formula & space group & method & electronic permittivity by independent particles & Abbe number & spread of the onset of absorption between polarisations [eV] & absorption coefficient at 589 nm [per μm] \\
\hline
Na₄Sn₃F₁₀ & C2/c & r²SCAN with independent particles and HSE06's gap & 2.53 & 21.6 & 0.08 & 0.00 \\